DFT results

Within DFT (LDA), tetragonal (P42/nmc) HfO2 with Gd on 12.5% of the cation sites and compensating vacancies on 3.12% of the O sites (clamped to the polar phase's (111) plane at +2% biaxial strain, in its own lowest orientation, one quasi-random Hf28Gd4O62 cell) (remark: the same calculation in r2SCAN+rVV10 missed its lab check; the tetragonal cell is distorted, and is tetragonal only on average) is found to have an average low-frequency dielectric constant at constant strain of 32.5, a static κ normal to the film at fixed strain, fourfold axis about 55° off the film normal of 25.6, a smallest principal component of the clamped static dielectric tensor of 24.4, a second-largest principal static permittivity at constant strain of 31.2 and a highest principal static relative permittivity at constant strain of 41.9.
P21/c Hf0.5Zr0.5O2 with 9.38% of the cations replaced by Zn, charge-balanced by O vacancies at 4.69% site concentration (stress-free, one quasi-random Zr15Hf14Zn3O61 cell) was studied in DFT-HSE06, where its average low-frequency dielectric constant at constant strain equals 18.1, its smallest principal component of the clamped static dielectric tensor equals 15.9, its second-largest principal static permittivity at constant strain equals 19.0 and its highest principal static relative permittivity at constant strain equals 19.3.
monoclinic (P21/c) HfO2 with Zr on 50% of the cation sites, with the dopants filling adjacent cation planes in turn, normal to the polar phase's a axis (stress-free, Hf16Zr16O64 cell) was studied in DFT (LDA), where its average low-frequency dielectric constant at constant strain equals 18.5, its smallest principal component of the clamped static dielectric tensor equals 15.0, its second-largest principal static permittivity at constant strain equals 19.2 and its highest principal static relative permittivity at constant strain equals 21.2.
a rutile cell of 8 TiO2 formula units with 4 Ti replaced with In and 2 O atoms removed (lowest arrangement found, stress-free, space group Imma, the ideal rutile cell's axes a ≤ b, single domain at 0 K and fixed strain) was studied in r²SCAN+rVV10 with PBEsol's Born charges and ε∞ (remark: this method missed its lab check; the rutile cell is probably only metastable; undoped rutile TiO2 comes out much too soft), where its average total (electronic + ionic) dielectric constant equals 18.6, its static k-value in the a direction equals 14.9, its b-axis static dielectric constant equals 14.9 and its static permittivity parallel to the c axis equals 25.8.
rutile TiO2 ((111) film clamped to the lattice of IrO2, space group Cm, the ideal rutile cell's axes a ≤ b, single domain at 0 K and fixed strain) was studied in DFT-PBEsol (remark: the same calculation in r2SCAN+rVV10 missed its lab check; a very soft mode makes the permittivity uncertain normal to the film; functionals disagree on whether it's polar; the cell is polar, so this may be a frozen ferroelectric's response; its symmetry isn't settled; undoped rutile TiO2 comes out much too soft), where its average total (electronic + ionic) dielectric constant equals 560, its out-of-plane static dielectric constant equals 540, its static k-value in the a direction equals 161, its b-axis static dielectric constant equals 161 and its static permittivity parallel to the c axis equals 1350.
P21/c Hf0.5Zr0.5O2 with 6.25% of the cations replaced by Eu, charge-balanced by O vacancies at 1.56% site concentration (stress-free, one quasi-random Hf15Zr15Eu2O63 cell) was studied in r²SCAN+rVV10, where its average low-frequency dielectric constant at constant strain equals 18.4, its smallest principal component of the clamped static dielectric tensor equals 15.3, its second-largest principal static permittivity at constant strain equals 19.2 and its highest principal static relative permittivity at constant strain equals 20.6.
Within DFT-r2SCAN, polar orthorhombic (Pca21) HfO2 with Sc on 6.25% of the cation sites and compensating vacancies on 1.56% of the O sites ((111) film at 0% biaxial strain, one quasi-random Hf30Sc2O63 cell) (remark: not checked against measurements) is found to have an average low-frequency dielectric constant at constant strain of 21.4, an out-of-plane static dielectric constant at fixed strain of 21.2, an average high-frequency dielectric constant ε∞ of 4.67, a long-axis (a) static dielectric constant, strain-clamped of 19.0, a static dielectric tensor component ε22 at constant strain of 22.9 and a clamped static relative permittivity along the polar axis c of 22.4.
Within r²SCAN+rVV10, Hf0.5Zr0.5O2:Gd (Pca2₁, 18.8% cation-site substitution, 4.69% of O sites vacant for charge balance) (stress-free, one quasi-random Hf13Zr13Gd6O61 cell) (remark: the polar phase is strongly distorted; a more distorted form of the stress-free polar phase is lower) is found to have an average low-frequency dielectric constant at constant strain of 26.0, a long-axis (a) static dielectric constant, strain-clamped of 21.3, a static dielectric tensor component ε22 at constant strain of 24.5 and a clamped static relative permittivity along the polar axis c of 32.2.
ZrO2:Tb (Pca2₁, 6.25% cation-site substitution, 1.56% of O sites vacant for charge balance) (stress-free, one quasi-random Zr30Tb2O63 cell) was studied in DFT-HSE06, where its average low-frequency dielectric constant at constant strain equals 25.9, its long-axis (a) static dielectric constant, strain-clamped equals 20.9, its static dielectric tensor component ε22 at constant strain equals 26.6 and its clamped static relative permittivity along the polar axis c equals 30.1.
Within DFT-HSE06, P21/c ZrO2 with 6.25% of the cations replaced by Ca, charge-balanced by O vacancies at 3.12% site concentration (stress-free, one quasi-random Zr30Ca2O62 cell) is found to have an average low-frequency dielectric constant at constant strain of 19.1, a smallest principal component of the clamped static dielectric tensor of 16.6, a second-largest principal static permittivity at constant strain of 19.8 and a highest principal static relative permittivity at constant strain of 21.0.
Hf0.5Zr0.5O2:Ca (Pca2₁, 3.12% cation-site substitution, 1.56% of O sites vacant for charge balance) ((001) film at 0% biaxial strain, one quasi-random Zr16Hf15CaO63 cell) was studied in DFT-r2SCAN (remark: not checked against measurements), where its average low-frequency dielectric constant at constant strain equals 23.7, its out-of-plane static dielectric constant at fixed strain equals 25.4, its average high-frequency dielectric constant ε∞ equals 4.81, its long-axis (a) static dielectric constant, strain-clamped equals 20.5, its static dielectric tensor component ε22 at constant strain equals 25.2 and its clamped static relative permittivity along the polar axis c equals 25.4.
Within DFT-PBEsol, rutile-structured TiO2 with Ti-site co-substitution of 4 In and 4 Ta per 8-f.u. supercell (lowest arrangement found, stress-free, space group P-421m, the ideal rutile cell's axes a ≤ b, single domain at 0 K and fixed strain) (remark: the same calculation in r2SCAN+rVV10 missed its lab check; undoped rutile TiO2 comes out much too soft) is found to have an average total (electronic + ionic) dielectric constant of 29.6, a static k-value in the a direction of 33.5, a b-axis static dielectric constant of 33.5 and a static permittivity parallel to the c axis of 21.9.
orthorhombic Pca2_1 Hf0.5Zr0.5O2 doped with Si on 6.25% of the cation sites, with uncompensated vacancies on 1.56% of the O sites (stress-free, one quasi-random Hf15Zr15Si2O63 cell) was studied in DFT (LDA) (remark: not checked against measurements), where its average low-frequency dielectric constant at constant strain equals 25.8, its average high-frequency dielectric constant ε∞ equals 5.31, its long-axis (a) static dielectric constant, strain-clamped equals 19.2, its static dielectric tensor component ε22 at constant strain equals 27.2 and its clamped static relative permittivity along the polar axis c equals 31.0.
a perovskite (SrHfO3)_8 cell with Y occupying 1 and Ta occupying 1 of the Hf positions (lowest arrangement found, stress-free, space group P-1, pseudocubic axes a ≤ b ≤ c, single domain at 0 K and fixed strain) was studied in r²SCAN+rVV10 with PBEsol's Born charges and ε∞ (remark: this method missed its lab check), where its average total (electronic + ionic) dielectric constant equals 32.9, its static k-value in the a direction equals 36.6, its b-axis static dielectric constant equals 34.7 and its static permittivity parallel to the c axis equals 27.3.
Lu,Ta-codoped polar orthorhombic ZrO2 (Pca2₁) with 3.12% Lu and 3.12% Ta on the cation sites (stress-free, one quasi-random Zr30LuTaO64 cell) was studied in DFT-r2SCAN, where its average low-frequency dielectric constant at constant strain equals 25.9, its long-axis (a) static dielectric constant, strain-clamped equals 22.0, its static dielectric tensor component ε22 at constant strain equals 28.2 and its clamped static relative permittivity along the polar axis c equals 27.6.
Within r²SCAN+rVV10 with PBEsol's Born charges and ε∞, perovskite BaTiO3 with 2 Ca for Ba in 8 formula units (one quasi-random cell, stress-free, space group P4mm, pseudocubic axes a ≤ b ≤ c, single domain at 0 K and fixed strain) (remark: this method missed its lab check; the perovskite cell's tilts and polarity may come from its cation order; a very soft mode makes the permittivity uncertain along one axis; the cell is polar, so this may be a frozen ferroelectric's response) is found to have an average total (electronic + ionic) dielectric constant of 590, a static k-value in the a direction of 870, a b-axis static dielectric constant of 870 and a static permittivity parallel to the c axis of 26.7.
Within DFT-r2SCAN, HfO2 in the tetragonal P42/nmc structure with La replacing 6.25% of the cations, charge-balanced by vacancies on 1.56% of the O sites (clamped to the polar phase's (001) plane at -2% biaxial strain, in its own lowest orientation, one quasi-random Hf30La2O63 cell) (remark: the same calculation in r2SCAN+rVV10 missed its lab check; the tetragonal cell is distorted, and is tetragonal only on average) is found to have an average low-frequency dielectric constant at constant strain of 29.0, an out-of-plane static dielectric constant at fixed strain, with the fourfold axis along the film normal of 21.7, a smallest principal component of the clamped static dielectric tensor of 21.7, a second-largest principal static permittivity at constant strain of 28.6 and a highest principal static relative permittivity at constant strain of 36.8.
tetragonal (P42/nmc) HfO2 with Ge on 18.8% of the cation sites (stress-free, one quasi-random Hf26Ge6O64 cell) was studied in DFT-r2SCAN (remark: the same calculation in r2SCAN+rVV10 missed its lab check; the tetragonal cell is distorted, and is tetragonal only on average), where its average low-frequency dielectric constant at constant strain equals 26.1, its smallest principal component of the clamped static dielectric tensor equals 16.3, its second-largest principal static permittivity at constant strain equals 25.5 and its highest principal static relative permittivity at constant strain equals 36.4.
rutile TiO2 with 2 Al for Ti and 1 O vacancy in 16 formula units (lowest arrangement found, (110) film clamped to the lattice of RuO2, space group Cm, the ideal rutile cell's axes a ≤ b, single domain at 0 K and fixed strain) was studied in DFT (LDA) (remark: the same calculation in r2SCAN+rVV10 missed its lab check; the rutile cell can't hold a distortion that may lower it; for one orientation of the dopants; the cell is polar, so this may be a frozen ferroelectric's response; undoped rutile TiO2 comes out much too soft), where its average total (electronic + ionic) dielectric constant equals 70.8, its out-of-plane static dielectric constant equals 61.3, its static k-value in the a direction equals 65.5, its b-axis static dielectric constant equals 65.5 and its static permittivity parallel to the c axis equals 81.4.
Within DFT-r2SCAN, polar orthorhombic (Pca21) ZrO2 with Ce on 6.25% of the cation sites ((001) film at +2% biaxial strain, one quasi-random Zr30Ce2O64 cell) (remark: not checked against measurements) is found to have an average low-frequency dielectric constant at constant strain of 30.1, an out-of-plane static dielectric constant at fixed strain of 32.0, an average high-frequency dielectric constant ε∞ of 5.15, a long-axis (a) static dielectric constant, strain-clamped of 23.6, a static dielectric tensor component ε22 at constant strain of 34.7 and a clamped static relative permittivity along the polar axis c of 32.0.
Within r²SCAN+rVV10, magnesium and tungsten co-doped tetragonal-phase Hf0.5Zr0.5O2 (P42/nmc), at 3.12% and 3.12% of cation sites, respectively (stress-free, one quasi-random Hf15Zr15MgWO64 cell) (remark: this method missed its lab check; the cell is held, and may deform if free; linear only in small fields; functionals disagree widely) is found to have an average low-frequency dielectric constant at constant strain of 90.2, a smallest principal component of the clamped static dielectric tensor of 18.9, a second-largest principal static permittivity at constant strain of 86.9 and a highest principal static relative permittivity at constant strain of 164.7.
P21/c HfO2 with 3.12% of the cations replaced by Mg, charge-balanced by O vacancies at 1.56% site concentration (clamped to the polar phase's (001) plane at +1% biaxial strain, in its own lowest orientation, one quasi-random Hf31MgO63 cell) was studied in DFT (LDA) (remark: not checked against measurements), where its average low-frequency dielectric constant at constant strain equals 17.7, its static permittivity normal to the film at fixed strain, with its long axis along the film's normal and its twofold axis in the film's plane equals 14.7, its average high-frequency dielectric constant ε∞ equals 4.92, its smallest principal component of the clamped static dielectric tensor equals 14.4, its second-largest principal static permittivity at constant strain equals 19.0 and its highest principal static relative permittivity at constant strain equals 19.6.
polar orthorhombic (Pca21) HfO2 with Sr on 6.25% of the cation sites and compensating vacancies on 3.12% of the O sites ((001) film at 0% biaxial strain, one quasi-random Hf30Sr2O62 cell) was studied in DFT-PBEsol (remark: not checked against measurements), where its average low-frequency dielectric constant at constant strain equals 22.5, its out-of-plane static dielectric constant at fixed strain equals 23.5, its average high-frequency dielectric constant ε∞ equals 5.02, its long-axis (a) static dielectric constant, strain-clamped equals 20.7, its static dielectric tensor component ε22 at constant strain equals 23.3 and its clamped static relative permittivity along the polar axis c equals 23.5.
Y,Ti-codoped polar orthorhombic (Pca2_1) Hf0.5Zr0.5O2 with Y on 12.5% and Ti on 6.25% of the cation sites and compensating vacancies on 3.12% of the O sites (stress-free, one quasi-random Hf13Zr13Y4Ti2O62 cell) was studied in r²SCAN+rVV10, where its average low-frequency dielectric constant at constant strain equals 24.7, its long-axis (a) static dielectric constant, strain-clamped equals 21.3, its static dielectric tensor component ε22 at constant strain equals 25.2 and its clamped static relative permittivity along the polar axis c equals 27.5.
La,Nb-codoped polar orthorhombic ZrO2 (Pca2₁) with 3.12% La and 3.12% Nb on the cation sites (stress-free, one quasi-random Zr30LaNbO64 cell) was studied in r²SCAN+rVV10, where its average low-frequency dielectric constant at constant strain equals 26.3, its long-axis (a) static dielectric constant, strain-clamped equals 22.2, its static dielectric tensor component ε22 at constant strain equals 28.3 and its clamped static relative permittivity along the polar axis c equals 28.3.
monoclinic (P21/c) ZrO2 with V on 12.5% of the cation sites and compensating vacancies on 3.12% of the cation sites (stress-free, one quasi-random Zr27V4O64 cell) was studied in DFT-PBEsol, where its average low-frequency dielectric constant at constant strain equals 22.7, its smallest principal component of the clamped static dielectric tensor equals 18.7, its second-largest principal static permittivity at constant strain equals 23.8 and its highest principal static relative permittivity at constant strain equals 25.5.
polar orthorhombic (Pca21) HfO2 with Ti on 9.38% of the cation sites (stress-free, one quasi-random Hf29Ti3O64 cell) was studied in DFT-HSE06, where its average low-frequency dielectric constant at constant strain equals 24.3, its long-axis (a) static dielectric constant, strain-clamped equals 20.3, its static dielectric tensor component ε22 at constant strain equals 26.3 and its clamped static relative permittivity along the polar axis c equals 26.3.
Within DFT-PBEsol, a superlattice of alternating (001) layers of anatase TiO2 and SnO2 (1 and 1 cation planes in turn, stress-free, space group I-4m2, the ideal anatase cell's axes a ≤ b, single domain at 0 K and fixed strain) (remark: the same calculation in r2SCAN+rVV10 missed its lab check) is found to have an average total (electronic + ionic) dielectric constant of 51.7, a zero-frequency relative permittivity along the layer normal of 13.7, a static k-value in the a direction of 70.7, a b-axis static dielectric constant of 70.7 and a static permittivity parallel to the c axis of 13.7.
Within DFT-r2SCAN, polar orthorhombic (Pca21) ZrO2 with Nb on 12.5% of the cation sites and N on 6.25% of the anion sites (stress-free, one quasi-random Zr28Nb4O60N4 cell) is found to have an average low-frequency dielectric constant at constant strain of 28.6, a long-axis (a) static dielectric constant, strain-clamped of 23.2, a static dielectric tensor component ε22 at constant strain of 30.5 and a clamped static relative permittivity along the polar axis c of 32.1.
rutile TiO2 with 1 Al for Ti and 1 interstitial H in 8 formula units (lowest arrangement found, (101) film clamped to the lattice of MoO2, space group P1, the ideal rutile cell's axes, single domain at 0 K and fixed strain) was studied in DFT-PBEsol (remark: the same calculation in r2SCAN+rVV10 missed its lab check; for one orientation of the dopants; the cell is polar, so this may be a frozen ferroelectric's response; undoped rutile TiO2 comes out much too soft), where its average total (electronic + ionic) dielectric constant equals 74.6, its out-of-plane static dielectric constant equals 74.6, its static k-value in the a direction equals 49.1, its b-axis static dielectric constant equals 64.1 and its static permittivity parallel to the c axis equals 111.
Within r²SCAN+rVV10, V:Hf0.5Zr0.5O2, monoclinic P21/c, with V on 12.5% and compensating vacancies on 3.12% of the cation sites (stress-free, one quasi-random Zr14Hf13V4O64 cell) is found to have an average low-frequency dielectric constant at constant strain of 20.6, a smallest principal component of the clamped static dielectric tensor of 17.0, a second-largest principal static permittivity at constant strain of 21.6 and a highest principal static relative permittivity at constant strain of 23.1.
monoclinic (P21/c) ZrO2 with Sr on 3.12% of the cation sites and compensating vacancies on 1.56% of the O sites (clamped to the polar phase's (001) plane at -2% biaxial strain, in its own lowest orientation, one quasi-random Zr31SrO63 cell) was studied in DFT-r2SCAN (remark: not checked against measurements), where its average low-frequency dielectric constant at constant strain equals 19.3, its static permittivity normal to the film at fixed strain, with its long axis along the film's normal and its twofold axis in the film's plane equals 16.6, its average high-frequency dielectric constant ε∞ equals 4.83, its smallest principal component of the clamped static dielectric tensor equals 16.3, its second-largest principal static permittivity at constant strain equals 20.5 and its highest principal static relative permittivity at constant strain equals 21.1.